## delafossite CuAlO2 (R-3m)
PET-OMat-S (machine-learned potential) results
G_VRH: 74.35 GPa
polycrystalline Young's modulus (Hill): 194.0 GPa
elastic modulus C11: 279.0 GPa
elastic modulus C12: 70.85 GPa
elastic modulus C13: 81.64 GPa
elastic modulus C33: 526.8 GPa

## orthorhombic Ge4NbSc (No. 22)
PET-OMAD-S (machine-learned potential) results
G_VRH: 76.10 GPa
polycrystalline Young's modulus (Hill): 186.6 GPa

## LaMnCoGe2 (I-4m2)
PET-OMat-S (machine-learned potential) results
remark: not the ground state
G_VRH: 49.85 GPa
polycrystalline Young's modulus (Hill): 126.9 GPa
elastic modulus C11: 158.0 GPa
elastic modulus C12: 52.35 GPa
elastic modulus C13: 72.42 GPa
elastic modulus C33: 129.3 GPa

## zinc-blende gallium arsenide
MACE-MPA-0 (machine-learned potential) results
G_VRH: 33.22 GPa
polycrystalline Young's modulus (Hill): 85.07 GPa
relative energy vs. the wurtzite polymorph: 0.04 meV atom⁻¹
experiment: shear modulus 48.7 GPa, Young's modulus 120 GPa (zincblende)

## rhombohedral Hg5SSe2Te2 (No. 160)
Stillinger-Weber (force field) results
G_VRH: 16.40 GPa
polycrystalline Young's modulus (Hill): 44.25 GPa
elastic modulus C11: 70.90 GPa
elastic modulus C12: 37.74 GPa
elastic modulus C13: 36.07 GPa
elastic modulus C33: 78.20 GPa

## tetragonal AgCuSi4Zr2 (No. 115)
PET-OMat-S (machine-learned potential) results
G_VRH: 73.66 GPa
polycrystalline Young's modulus (Hill): 184.4 GPa
elastic modulus C11: 209.5 GPa
elastic modulus C12: 114.8 GPa
elastic modulus C13: 76.48 GPa
elastic modulus C33: 173.9 GPa

## Tl (P63/mmc)
PET-OMat-S (machine-learned potential) results
G_VRH: 2.49 GPa
polycrystalline Young's modulus (Hill): 7.27 GPa
elastic modulus C11: 30.39 GPa
elastic modulus C12: 26.40 GPa
elastic modulus C13: 25.84 GPa
elastic modulus C33: 36.60 GPa
experiment: shear modulus 2.8 GPa (hexagonal), Young's modulus 8.1 GPa (hexagonal), C11 41.9 GPa (α-Tl, hcp), C12 35.4 GPa (single crystal, 300 K), C13 28.96 GPa (alpha, hcp, single crystal, 295 K, adiabatic), C33 54.9 GPa (α-Tl, hcp)

## ZnO (P42/mnm)
PET-OMat-S (machine-learned potential) results
G_VRH: 34.99 GPa
polycrystalline Young's modulus (Hill): 95.67 GPa
elastic modulus C11: 145.2 GPa
elastic modulus C12: 94.34 GPa
elastic modulus C13: 102.7 GPa
elastic modulus C33: 213.4 GPa
experiment: ZnO (P63mc): Young's modulus 123 GPa; ZnO (zincite, P63mc): shear modulus 46.3 GPa (single crystal, 298 K, constant electric field)

## Ba3CaMn4O12 (P-3m1)
PET-OMat-S (machine-learned potential) results
remark: not the ground state
G_VRH: 64.31 GPa
polycrystalline Young's modulus (Hill): 161.6 GPa
elastic modulus C11: 205.2 GPa
elastic modulus C12: 70.55 GPa
elastic modulus C13: 46.73 GPa
elastic modulus C33: 258.1 GPa

## orthorhombic Si5Sn (No. 38)
GFN1-xTB (tight binding) results
G_VRH: 33.95 GPa
polycrystalline Young's modulus (Hill): 89.06 GPa

## Cs2SnGeBr6 (P4/mmm)
PET-MAD-S 1.6 (machine-learned potential) results
G_VRH: 11.47 GPa
polycrystalline Young's modulus (Hill): 29.35 GPa
elastic modulus C11: 45.96 GPa
elastic modulus C12: 9.62 GPa
elastic modulus C13: 10.00 GPa
elastic modulus C33: 48.82 GPa

## rhombohedral SiC (silicon carbide) (No. 166)
GGA-PBE results
G_VRH: 160.7 GPa
polycrystalline Young's modulus (Hill): 376.4 GPa
elastic modulus C11: 456.6 GPa
elastic modulus C12: 73.39 GPa
elastic modulus C13: 43.75 GPa
experiment: SiC (4-layer polytype, P63mc): Young's modulus 440 GPa (ceramic, mixed 4H/6H, powder with 0.22 wt% O, 3.19 g/cm3); SiC (phase not stated): shear modulus 190 GPa (typical value)

## tetragonal HgNaP (No. 129)
GGA-PBE results
G_VRH: 14.62 GPa
polycrystalline Young's modulus (Hill): 39.19 GPa
elastic modulus C11: 75.89 GPa
elastic modulus C12: 17.80 GPa
elastic modulus C13: 27.38 GPa
elastic modulus C33: 70.35 GPa

## tetragonal Al2O6SnSr (No. 123)
MACE-MPA-0 (machine-learned potential) results
G_VRH: 50.59 GPa
polycrystalline Young's modulus (Hill): 137.7 GPa
elastic modulus C11: 218.4 GPa
elastic modulus C12: 156.9 GPa
elastic modulus C13: 112.4 GPa
elastic modulus C33: 290.1 GPa

## wurtzite mercury sulfide
Stillinger-Weber (force field) results
G_VRH: 24.23 GPa
polycrystalline Young's modulus (Hill): 65.04 GPa
elastic modulus C11: 102.7 GPa
elastic modulus C12: 54.00 GPa
elastic modulus C13: 49.00 GPa
elastic modulus C33: 107.7 GPa

## tetragonal Pb2ZrTiO6 (PZT 50/50) (No. 99)
GGA-PBEsol results
G_VRH: 45.49 GPa
polycrystalline Young's modulus (Hill): 120.4 GPa
energy per atom referenced to the Cm structure: -7.79 meV atom⁻¹
Poisson's ratio (Hill): 0.323
longitudinal wave speed cL in a polycrystal: 4.674 km/s
experiment: PbZr0.5Ti0.5O3 (alloy): shear modulus 30 GPa (ceramic, sample possibly porous)